First-principles data

[DFT-r2SCAN] Y5PtCu2 [I4/mcm]: calculated electronic band gap E_g with SOC included = 0.00 eV
[DFT-r2SCAN] Hf2Zr4In3C3 [C2/c]: calculated electronic band gap E_g with SOC included = 0.00 eV
[r²SCAN+rVV10] Cu2HgI5 [P1]: calculated electronic band gap E_g with SOC included = 0.00 eV
[DFT-r2SCAN] Pd15AuIn4 [P4/mmm]: calculated electronic band gap E_g with SOC included = 0.00 eV
[DFT-HSE06] Sc4SnGeC [Cmcm]: calculated electronic band gap E_g with SOC included = 0.00 eV
[DFT-r2SCAN] PtAuSn6 [C2/m]: calculated electronic band gap E_g with SOC included = 0.00 eV
[DFT-r2SCAN] CaSc3Pt8 [R3m]: calculated electronic band gap E_g with SOC included = 0.00 eV
[DFT-r2SCAN] La2W2C3 [C2/m]: calculated electronic band gap E_g with SOC included = 0.00 eV
[DFT-r2SCAN] Ba4CuAu [P21/c]: calculated electronic band gap E_g with SOC included = 0.00 eV
[DFT-r2SCAN] Hf3TaMn4 [P4/mmm]: calculated electronic band gap E_g with SOC included = 0.00 eV
[DFT-r2SCAN] Mn3Pt7 [C2/m]: calculated electronic band gap E_g with SOC included = 0.00 eV
[DFT-HSE06] SnTe3 [P4/nmm]: calculated electronic band gap E_g with SOC included = 0.00 eV
[DFT-HSE06] AuGeP2 [I-42d]: calculated electronic band gap E_g with SOC included = 0.00 eV
[DFT-r2SCAN] W3Fe [Cmmm]: calculated electronic band gap E_g with SOC included = 0.00 eV
[DFT-HSE06] Ba2BiZnO5 [Cmc21]: calculated electronic band gap E_g with SOC included = 0.00 eV
[DFT-r2SCAN] Pd2PtBi4 [R-3m]: calculated electronic band gap E_g with SOC included = 0.00 eV
[DFT-r2SCAN] Rh4Sb3As [Pm]: calculated electronic band gap E_g with SOC included = 0.00 eV
[DFT-r2SCAN] IrPt2Zn5 [I4/mmm]: calculated electronic band gap E_g with SOC included = 0.00 eV
[DFT-r2SCAN] Ru2Sb3Te [Pm]: calculated electronic band gap E_g with SOC included = 0.00 eV
[DFT-r2SCAN] MgTl2Pb [P4/nmm]: calculated electronic band gap E_g with SOC included = 0.00 eV
[DFT-HSE06] Sc4C2TeS [P-6m2]: calculated electronic band gap E_g with SOC included = 0.00 eV
[DFT-r2SCAN] TcOs [P-6m2]: calculated electronic band gap E_g with SOC included = 0.00 eV
[DFT-HSE06] SrSn2Te4 [Cmcm]: calculated electronic band gap E_g with SOC included = 0.00 eV
[DFT-HSE06] YTaN2 [P63/mmc]: calculated electronic band gap E_g with SOC included = 0.00 eV